Simulation summary

At the ωB97M-V/SMD//B3LYP-D4 with 12 explicit outer waters level, the aqueous 1:1 reaction between [Hf(OH)₆]²⁻ and neutral C₄H₆O₅ yielding [Hf(C₄H₃O₅)(OH)₃]²⁻ with loss of 3 H₂O (ligand, in any protonation state: L-malate) (remark: not checked against measurements, and ωB97M-V/SMD's mean absolute error on binding constants is 2.5 log units; a structure keeps a stray imaginary mode) shows a log10 equilibrium constant (25 °C) of 13.8 and a standard free energy of reaction (ΔG°_r, 25 °C) of -78.7 kJ/mol.

According to HISS, an interstitial C defect in the near-interface region of model 2 of the SiO₂/Si(001) stack (1.3 Å into the Si from interface 1, bonded to 3 Si at charge +1, bonded to 3 Si at charge -2) (remark: one site in one model; one charge is only metastable; its rebonding leaves an atom further out short of a bond; the same calculation in HSE06 missed its lab check) has a -1/-2 trap level above the silicon valence band edge of 1.78 eV.

At the rev-vdW-DF2//r2SCAN+rVV10 level, the reaction O-H* + Sb(NMe2)3 → O-Sb(NMe2)2* + HNMe2 (first ligand exchange) on hydroxylated α-Al₂O₃(0001) surface (15.3 bridging OH nm⁻²) (lateral cell area of 1.37 nm²) (remark: r2SCAN+rVV10 missed its lab check on barriers; includes a rearrangement after desorption) shows an overall activation energy, largest rise from any state to a later one, with desorption included of 0.63 eV.

According to DD-PBE0 on HSE06 geometries, the Be_C–Mg_C complex in C (No. 227) (charge +1, spin 1/2, about Cs symmetry, nucleus: C with 4 C at 1.54 to 1.55 Å, 2.39 Å from the atom with the most spin, mean of 2 alike) has a ¹³C isotropic hyperfine parameter a_iso of 19.5 MHz, a b(¹³C) (where A∥ = a + 2b) of 4.51 MHz and an atomic spin population (Voronoi partitioning) of 0.032 electrons.

At the r2SCAN+rVV10//rev-vdW-DF2 level, the reaction Cu(hfac)(vtms)* → Cu(hfac)* + vtms* on Cu(111) (hfac: hexafluoroacetylacetonate, vtms: vinyltrimethylsilane, SiC5H12) (remark: the same calculation in rev-vdW-DF2 missed its lab check; only an estimate, as no saddle converged) shows a forward activation barrier from the adsorbed reactant of 0.59 eV and an energy of the activated complex relative to the reactant in the gas phase of -1.10 eV.

According to ωB97X-D3(BJ), the protonolysis reaction Nb(NH₂)₂Cl₃(g) + NH₃(g) → Nb(NH₂)₃Cl₂(g) + HCl(g) has a reaction entropy change ΔS at 298 K and a pressure of 1 bar of 5.3 J/(mol K) and a ΔZPE of reaction of -9.4 kJ/mol.

At the RPBE on r2SCAN geometries level, vacancy-assisted vanadium migration in HfN (No. 225) (Hf-site substitutional–vacancy pair, vacancy also on the Hf site) (remark: the same calculation in r2SCAN missed its lab check) shows an extrinsic diffusion activation energy (fixed vacancy concentration) of 3.39 eV.

According to RPBE//rev-vdW-DF2, CH3CH2O adsorbed on Rh(111) precovered with 3.0 CH2CHCH2 per nm² (1.01 nm² cell) (remark: the same calculation in rev-vdW-DF2 missed its lab check on clean surfaces) has a reaction energy to form it from the gases CH₄, H₂O and H₂ of 2.87 eV and a change in adsorption energy relative to the clean surface (positive = weaker binding) of 0.54 eV.